Formula  Symmetry  System  Theory  Remark  Result
Si0.5Ge0.5(100)-(2×1):Cl surface (one Cl on each dimer atom) with 6.5 O per nm² then adsorbed  -  reaction H2O(g) → O(surface) + H2(g), periodic surface cell, 1.23 nm² in area  rev-vdW-DF2//r2SCAN+rVV10  r2SCAN+rVV10 missed its lab check on metals; a rebuilt layer, which a real surface needn't reach; one random arrangement of the alloy  ΔEr averaged over coverage from 0 to this value -1.56 eV
amorphous In-Ga-Zn-O (In:Ga:Zn = 1:4:1)  -  O atom (neighbours Ga at 1.84 Å (which has 4 O), Ga at 1.92 Å (5 O), In at 2.15 Å (4 O); 5.39 Å from the defect) at an O vacancy holding one H (charge 0; as H on metal; the missing O was bonded to 3 Ga and 1 Zn; nearest metals Ga at 1.7 Å, Ga at 1.9 Å, Ga at 2.5 Å, Zn at 2.7 Å and Ga at 3.6 Å)  DFT-r2SCAN  not checked against measurements; a learned potential made the glass; it may ionize in a larger cell; this form is never the stable one in HSE06  ¹⁷O Fermi contact term -89.0 MHz; ¹⁷O HFC tensor principal value of least magnitude -74.0 MHz; intermediate-magnitude principal component of the oxygen-17 hyperfine interaction -74.0 MHz; ¹⁷O hyperfine tensor eigenvalue of greatest magnitude -121 MHz
wet etching of the Si-B bond of SiH2(OH)-BH3⁻ by NH2O⁻ (cluster model of B-doped silicon)  -  1 M etchant, +3 explicit H2O, direct reaction, no adduct formed  r2SCAN-D4/SMD//B3LYP-D4  this method missed its lab check; continuum solvation is poor at so high a charge  free energy of the pre-reaction complex with respect to the isolated reactants at 25 °C 6.8 kJ mol⁻¹; Gibbs energy at 25 °C of the hydrogen-transfer transition state TS1 with respect to the infinitely separated reactants 100.1 kJ mol⁻¹; ΔG (separated reactants → intermediate, bond uncleaved, T = 25 °C) 58.5 kJ mol⁻¹; relative Gibbs free energy of transition state 2 vs. separated reactants, Si–O bond forming and Si–B bond breaking, at 25 °C 64.7 kJ mol⁻¹; free energy of the product complex with respect to the isolated reactants at 25 °C -91.1 kJ mol⁻¹
second transition state in the aqueous cleavage of the Ge-Ge bond of Ge(GeH3)2(OH)-GeH3 (a cluster model of germanium) by F⁻ with NH4⁺  -  3 further explicit waters, etchant at 1 mol/L, its parts already together, direct path with no adduct; at this point: H transfer  ωB97M-V/SMD//B3LYP-D4  -  q_IAO(central Ge) 0.94 e; charge of the departing Ge atom in the intrinsic atomic orbital basis -0.09 e
reconstructed clean β-Si3N4(0001)  -  one impact of a neutral 25 eV Cl atom, normal incidence, impact line 1.78 Å from a N atom 0.8 Å below the top and 0.46 Å from a Si atom 1.9 Å below the top, slab at 0 K  RPBE on r2SCAN geometries  not checked against measurements; one trajectory, not a mean  lasting ΔE: relaxed slab with Cl and whatever it lost, at rest, minus pristine slab and free Cl -1.45 eV
amorphous oxide of In and Zn in the atomic ratio 1:1  -  Zn atom (bonded to 4 O at 1.90 to 2.03 Å) (the lower in coupling of 2 such), quenched sample no. 5, free of defects  r2SCAN with semicore states  such values missed their lab check; a learned potential made the glass  ⁶⁷Zn NQCC (C_Q) 17.7 MHz
Si vacancy near the interface of pseudomorphic Si on Si0.75Ge0.25(001)  -  7.6 Å deep on the Si0.75Ge0.25 side of interface 1, 1 Ge + 3 Si nearest neighbours, EF = E_VBM(Si0.75Ge0.25), referenced to elemental Si  DFT-r2SCAN  one site in one model; not checked against measurements  defect formation energy in charge state +2 4.04 eV; defect formation energy in charge state +1 3.83 eV; defect formation energy in charge state -1 4.09 eV; defect formation energy in charge state -2 4.72 eV
reaction of the NH2O⁻ anion with SiH3–GeH3 (model compound for SiGe) that cleaves the Si–Ge linkage in water  -  3 additional explicit H₂O, etchant at 1 mol L⁻¹, associative reaction path  r2SCAN-D4/SMD//B3LYP-D4  this method missed its lab check; ωB97M-V's barriers for Ge and SiGe are far above those from measured etch rates  activation free energy at 25 °C (largest rise from the reactants or any earlier minimum) 42.1 kJ mol⁻¹; decadic logarithm of the Eyring–Polanyi rate per bond in s⁻¹ at 25 °C with etchant at 1 mol dm⁻³ 5.4
Si–O bond cleavage in Si(OH)3-OSi(OH)2F (a cluster model of SiO2) by HF together with H3O⁺ in aqueous solution  -  microsolvated by 3 additional H2O, c(preassociated etchant) = 1 mol/L, associative path  r2SCAN-D4/SMD//B3LYP-D4  this method missed its lab check; in ωB97M-V/SMD it lies below a neighboring minimum, so is no barrier from that side  Gibbs free energy change from the isolated reactants to the second transition state (hydrogen transfer) at 25 °C 38.3 kJ mol⁻¹; Gibbs energy ΔG at 25 °C of transition state 3 (silicon–oxygen bond cleavage accompanied by hydrogen transfer) referenced to infinitely separated reactants 40.2 kJ mol⁻¹
α-Al2O3  -  Si-Ca pair (Si_Al–Ca_Al), charge -1, spin 1/2, about C1 symmetry, nucleus: O with 1 Si at 1.75 Å and 3 Al at 1.87 to 2.15 Å, 1.75 Å from the atom with the most spin  PBEsol on HSE06 geometries  this charge is never the stable one  isotropic hyperfine interaction with the oxygen-17 nucleus -120 MHz; axial component of the ¹⁷O hyperfine tensor, (A∥ − A_iso)/2 -7.58 MHz; oxygen-17 quadrupole coupling constant (QCC) -3.06 MHz; Voronoi spin population of the atom 0.057 electrons
Ge(100)-(2×1), with one Br on each dimer atom  -  etch step (*Ge)2GeBr2 + Br(g) → (*Ge)GeBr3 + *Ge• (Br• breaking the Ge-Ge back bond; once the site has reacted with 1 Br2), 1.28 nm² cell  HSE06-D3(BJ)//r2SCAN+rVV10  this method missed its lab check on barriers; includes the strain of a crowded layer; its electronic state is in doubt; one ligand starts as a bridge to another atom; other bonds change too; semilocal DFT tends to lower or remove radicals' barriers  Ea from the adsorbed state 0.41 eV; reverse activation barrier relative to an intermediate 1.42 eV; Ea,overall (largest rise from any state to a later one) 0.81 eV
anatase TiO2  -  N dopant on an O site (N_O), spin magnetic moments of 2 and 1 μB in charge states +3 and +2, respectively, metastable in charge state +3  DFT-HSE06  one charge is never the lowest (negative U); the host also self-traps holes; such energies were too low in their lab check  optical ionization energy (vertical) for hole detrapping from charge +3 2.95 eV
otherwise clean Si(001)-2×1 with one P atom substituted at the nearest equivalent top-layer site that is not bonded to the site  -  reaction SiH2Cl* → SiHCl* + H* (decomposition of an adsorbed fragment; the group's H moves to a surface Si atom that is three or more bonds from its site, and its Si atom bonds to a surface Si atom that is two bonds from its site) at the two atoms of one dimer (Si-SiH2Cl and Si-Cl), slab model with a 2.36 nm² lateral cell  rev-vdW-DF2//r2SCAN+rVV10  not checked against measurements; a bare dimer is flat rather than buckled in some state; the reference surface relaxed to a lower form  energy change of the reaction -0.26 eV; E_rxn to the product, at the best site located -0.74 eV
MoS2  -  Mo knock-on, 2H stacking, CN = 6 (S), 150-atom cell, 0 K, cell parameters from r2SCAN+rVV10, launched in the [1 -0.71 -0.29 -0.73] direction, 24° off the nearest bond, miss distance 1.0 Å from the S atom 2.2 Å in front, one MD trajectory, 20.6 eV PKA  r2SCAN molecular dynamics  -  t(E_pot,max) 149.7 fs; distance of the primary knock-on atom (PKA) from its initial position when the potential energy is highest 3.65 Å; shortest Mo-Mo interatomic distance in the supercell during the trajectory 2.82 Å; shortest Mo-S interatomic distance in the supercell during the trajectory 1.83 Å; shortest S-S interatomic distance in the supercell during the trajectory 2.00 Å
adsorbed SiHCl3 on CoSi(100) (mixed Co/Si termination, CH2CHCH2 precoverage 3.4 nm⁻²)  -  slab area 1.17 × 10⁻¹⁴ cm² per cell  rev-vdW-DF2  the layer rearranges into a higher form than its reference, and a lower one may exist  shortest interfacial Si–Co bond, adsorbate Si to surface Co 2.23 Å; minimum Si(ads)-Si(surf) bond distance 2.70 Å; shortest interfacial H–Co bond, adsorbate H to surface Co 1.52 Å; shortest interfacial Cl–Co bond, adsorbate Cl to surface Co 2.36 Å; longest Cl-Si bond length in the adsorbate 2.31 Å; silicon–hydrogen bond length in the adsorbate 1.85 Å
ZrN  Fm-3m  Mg migration by the vacancy mechanism, on Zr's site, paired with a vacancy of Zr  PBEsol on r2SCAN geometries  not checked against measurements; activation energies built on it missed their lab check  activation energy for migration in three dimensions 4.26 eV; highest transition-state energy among the impurity hops, referenced to the ground-state impurity–vacancy complex 2.32 eV
ordered Hf0.5Zr0.5O2  Pc  H-Al pair (H_i–Al_Hf), polar orthorhombic phase, Hf and Zr in alternate (001) planes, charge +1, spin 1/2, about C1 symmetry, nucleus: O with 2 Hf at 2.06 to 2.13 Å and 1 Zr at 2.19 Å, 2.59 Å from the atom with the most spin  DFT-HSE06  a lower, rearranged state exists  oxygen-17 hyperfine interaction tensor eigenvalue closest to zero 1.37 MHz; ¹⁷O HFC principal value Aii (second largest in magnitude) 1.74 MHz; ¹⁷O A-tensor eigenvalue of largest magnitude -39.6 MHz; core contribution to the ¹⁷O Fermi contact term 11.6 MHz
Ni(cyclo[CCHCHCHCH]) adsorbed on Si-terminated NiSi2(111) precovered with 15.6 Ni per nm²  -  slab area 1.15 × 10⁻¹⁴ cm² per cell  RPBE//rev-vdW-DF2  the same calculation in rev-vdW-DF2 missed its lab check on clean surfaces; an adsorbed state may be short-lived; it binds differently on the clean surface  adsorption energy penalty vs. the clean surface (positive = weaker binding) 0.76 eV
Pt  Fm-3m  under uniaxial tension along [111], all other stress components relaxed  DFT-r2SCAN  a lower, probably false magnetic state was set aside; past the first instability in r2SCAN  strain energy at 20% tensile strain 242.6 meV/atom; strain energy at 22.5% tensile strain 292.1 meV/atom; strain energy at 25% tensile strain 341.7 meV/atom; strain energy at 27.5% tensile strain 390.9 meV/atom; strain energy at 30% tensile strain 439.2 meV/atom
the reaction SiBrCl2* → SiBrCl* + Cl* on Sc/Si-terminated ScSi(010) (axes c < a < b)  -  -  harmonic transition-state theory on optB88-vdW//rev-vdW-DF2  the same calculation in rev-vdW-DF2 missed its lab check on barriers; the barrier may be too low, as DFT didn't follow the whole path  log10 k_fwd (s⁻¹) at 200 °C 11.7; log10 k_fwd (s⁻¹) at 300 °C 11.8; log10 k_fwd (s⁻¹) at 400 °C 11.9; log10 of the site-normalized backward rate constant in s⁻¹ at unit coverages, 300 °C 0.7
Ge-Ge bond of the germanium cluster model Ge(GeH3)3-GeH3 undergoing oxidation by H2O2 plus NH3 in aqueous solution  -  microsolvated by 3 additional waters, 1 M etchant with its components preassociated, oxidation in a single step  PBE0-D3(BJ)/SMD//B3LYP-D4  this method missed its lab check; the change with temperature is unreliable; ωB97M-V's barriers for Ge and SiGe are far above those from measured etch rates  log10 k (Eyring, per bond, k in s⁻¹, 80 °C, 1 M preassociated etchant) -7.2
rock-salt PbSe  -  Li at an interstitial site (Li_i), using elemental reference phases for the atomic chemical potentials  rev-vdW-DF2 with HSE06 band edges  a lower state may be missing; not checked against measurements  formation energy for EF in the middle of the band gap -0.82 eV; most stable charge state with the Fermi level at midgap 1 e
silicon monovacancy near the interface of Al2O3 with the (001) face of silicon  -  0.2 Å into the Si from interface 1, the upper (001) face of Si against Al2O3, at a site bonded to 2 O + 2 Si  TASK  one site in one model; shallow levels aren't counted; includes a wider rearrangement of the stack; its rebonding leaves an atom further out short of a bond  charge state stable for all Fermi levels in the Si band gap 0.00 e
[Mn(C4H3O6)(H2O)3]⁻(aq)  -  octahedral, sextet, ligand bound by 1 alcohol O and 2 carboxyl O, protonated at alcohol O; ligand, in any protonation state: L-tartrate  B3LYP-D4/C-PCM with no outer waters  -  maximum harmonic vibrational wavenumber 3835 cm^-1
bare GaN(10-10)  -  band of the symmetric Ga-N stretch of N bonded to three Ga and Hf (mixed with the skeletal bend at Ga bonded to four N; 2 modes per cell) at the reacting site after the step Hf(NMe2)4 → Hf(NMe2)3* + NMe2*, 1.0 nm² cell  r2SCAN+rVV10  not checked against measurements; the product may have lower forms  IR intensity per cell with the field normal to the surface 0.9 km/mol
bare TiN(100)  -  reaction MeOH → OMe* + H* (dissociative adsorption), 1.16 nm² cell  r2SCAN+rVV10  its electronic state is in doubt  TS bond length of the H–O bond that is cleaved 1.26 Å; lower bound on the imaginary frequency of the transition state 1059 cm^-1
zinc-blende-type BeO alloyed with Zn at a cation fraction of 16.7%  -  σ = 0, single SQS configuration, Be40Zn8O48  DFT-PBEsol  not checked against measurements  energy difference from the wurtzite phase, E − E_wurtzite 6.4 meV per formula unit
SiO2 on Si0.5Ge0.5(001) strained to Si  -  Si dangling bond (backed by two Si and one Ge, a model of the Pb1 centre) near the interface, 1.0 Å into the Si0.5Ge0.5 from interface 1, total charge 0, reaction: Si• + H2O → Si-OH + H  r2SCAN+rVV10  one path at one site in one model; the released atom ends up bonded, not free; an end point may not be fully relaxed; the products have a lower arrangement; the end differs between HSE06 and r2SCAN; not checked against measurements  reverse barrier 0.91 eV; reaction energy 0.83 eV
the reaction Sc(Me-amd)Cp2* → Sc(Me-amd)(Cp)* + (Cp)* on Al/Sc-terminated Al3Sc(111)  -  Me-amd: N,N'-dimethylacetamidinate  harmonic transition-state theory on rev-vdW-DF2  this method missed its lab check on barriers; no saddle, as the path falls straight to the products  log10 k_fwd (s⁻¹) at 200 °C 10.1; log10 k_fwd (s⁻¹) at 300 °C 10.2; log10 k_fwd (s⁻¹) at 400 °C 10.2; log10 of the site-normalized backward rate constant in s⁻¹ at unit coverages, 300 °C 0.1; log10 of the reactive sticking coefficient at 300 °C 0.0
amorphous oxide of In and Ga in the atomic ratio 1:2  -  O atom (bonded to 2 In and 1 Ga; 3.59 Å from the defect) at an O vacancy (charge +2; the missing O was bonded to 2 In and 1 Ga; nearest metals Ga at 2.0 Å, In at 2.1 Å, In at 2.5 Å, In at 3.0 Å and In at 3.2 Å)  HSE06 on r2SCAN geometries  such values missed their lab check; a learned potential made the glass  ¹⁷O quadrupole coupling constant (C_Q) 5.42 MHz
tetragonal SrTiO3  -  H-vacancy pair (H_i–V_O), charge +1, Cs but nearly C2v symmetry, local vibrational mode: the 2nd highest of 3, a bend or wag of H across its bonds to Ti and Ti  RPBE at r2SCAN's lattice  the perfect host has unstable modes in r2SCAN; the H fills the vacancy; may lie within the host's longitudinal optical band  vibrational wavenumber in the harmonic approximation using a cell with 70 sites and a single k point 859 cm^-1
clean Si(001)-2×1  -  reaction AlCl3(g) → AlCl2* + Cl* (dissociative adsorption; the two halves go to the two atoms of one dimer) at whichever two nearby dimer atoms give the lowest path (bare Si and bare Si), 2.36 nm² cell  rev-vdW-DF2//r2SCAN+rVV10  not checked against measurements  initial-state adsorption energy ΔE_ads (negative if energetically favourable) -2.07 eV; product energy relative to the isolated reactants -1.85 eV; ΔE from the isolated reactants to the product at the lowest-energy site found -2.15 eV